formula	symmetry	case	method	result
cubic boron nitride	-	C_B-S_N associate, charge +1, C3v symmetry	RPBE at r²SCAN's lattice	mean separation of the defect's carbon atom from 3 neighbouring nitrogen atoms 1.465 Å
wurtzite aluminium nitride	P63mc	C_Al center, charge 0, Cs symmetry	r2SCAN	mean separation of the defect's carbon atom from 3 neighbouring nitrogen atoms 1.496 Å; total spin magnetic moment 1 μ_B